First-principles data

Task: estimate the r2SCAN+rVV10 with HSE06 band edges result for Ta(110) in contact with ThO2(111) (fluorite type).
Answer: Schottky barrier height for electrons 1.73 eV

Task: estimate the r2SCAN+rVV10 with HSE06 band edges result for a fcc Pt(100) contact on cubic CsCl(110) (remark: this method failed a lab check: a barrier's change between two metals on one substrate).
Answer: Schottky barrier height for electrons 2.95 eV and Schottky barrier height for holes 3.64 eV

Task: estimate the r2SCAN with HSE06 band edges result for TiSi2/BeTe(001) (remark: this method failed a lab check: a barrier's change between two contacts on one III–V crystal; this method failed a lab check: a barrier's change between two nitrides or other such compounds on Si or Ge).
Answer: Schottky barrier height for electrons 1.55 eV and Schottky barrier height for holes 0.862 eV

Q: What does r2SCAN+rVV10 with HSE06 band edges give for a hexagonal Hf(10-10) contact on c-BN(110) (remark: this method failed a lab check: a barrier's change between two metals on one substrate)?
A: The Schottky barrier height for electrons is 2.98 eV and the Schottky barrier height for holes is 2.81 eV.

Q: What does r2SCAN+rVV10 with HSE06 band edges give for Nb(110) in contact with Zr-ended CaZrO3(010) (orthorhombic perovskite type)?
A: The Schottky barrier height for electrons is 1.56 eV.

Task: estimate the r2SCAN+rVV10 with HSE06 band edges result for a cubic Ir(111) contact on rock-salt CdO(100) (remark: this method failed a lab check: a barrier's change between two metals on one substrate).
Answer: Schottky barrier height for electrons -0.839 eV and Schottky barrier height for holes 1.72 eV

Q: What does r2SCAN+rVV10 with HSE06 band edges give for the VS2/single-layer WS2 contact (remark: this method failed a lab check: a barrier's change between two contacts, against spectra)?
A: The Schottky barrier height for electrons is 1.61 eV and the Schottky barrier height for holes is 0.459 eV.

Q: What does r2SCAN+rVV10 with HSE06 band edges give for a 1T'-MoTe2(001) contact on rhombohedral BaGeF6(11-20) (remark: this method failed a lab check: a barrier's change between two metals on one substrate)?
A: The Schottky barrier height for electrons is 2.66 eV and the Schottky barrier height for holes is 5.90 eV.

Q: What does r2SCAN with HSE06 band edges give for Zr/ZnTe(001) (remark: this method failed a lab check: a barrier's change between two contacts on one III–V crystal; this method failed a lab check: a barrier's change between two nitrides or other such compounds on Si or Ge)?
A: The Schottky barrier height for electrons is 1.07 eV and the Schottky barrier height for holes is 0.886 eV.

Q: What does r2SCAN with HSE06 band edges give for Os on InAs(001) (remark: this method failed a lab check: a barrier's change between two contacts on one III–V crystal; this method failed a lab check: a barrier's change between two nitrides or other such compounds on Si or Ge)?
A: The Schottky barrier height for electrons is -0.393 eV and the Schottky barrier height for holes is 0.642 eV.

Task: estimate the r2SCAN+rVV10 with HSE06 band edges result for Fm-3m Ag(110) on F-43m BAs(110) (remark: this method failed a lab check: a barrier's change between two metals on one substrate).
Answer: Schottky barrier height for electrons 1.35 eV and Schottky barrier height for holes 0.405 eV

Q: What does r2SCAN+rVV10 with HSE06 band edges give for a L10 NbIr(101) contact on tetragonal LaOCl(001) (remark: this method failed a lab check: a barrier's change between two metals on one substrate)?
A: The Schottky barrier height for electrons is 1.30 eV and the Schottky barrier height for holes is 4.30 eV.

Q: What does r2SCAN+rVV10 with HSE06 band edges give for P63/mmc PtSn(10-10) on Cmcm Sr2Ta2O7(010) (remark: this method failed a lab check: a barrier's change between two metals on one substrate)?
A: The Schottky barrier height for electrons is 0.549 eV and the Schottky barrier height for holes is 3.81 eV.

Q: What does r2SCAN with HSE06 band edges give for Al on SiGe(001)?
A: The Schottky barrier height for electrons is 0.726 eV and the Schottky barrier height for holes is 0.308 eV.

Q: What does r2SCAN with HSE06 band edges give for Mo5Si3 on Si(111)?
A: The Schottky barrier height for electrons is 0.533 eV and the Schottky barrier height for holes is 0.586 eV.

Task: estimate the r2SCAN+rVV10 with HSE06 band edges result for the ZrSiSe/single-layer TiS3 contact (remark: this method failed a lab check: a barrier's change between two contacts, against spectra).
Answer: Schottky barrier height for electrons 0.367 eV and Schottky barrier height for holes 0.748 eV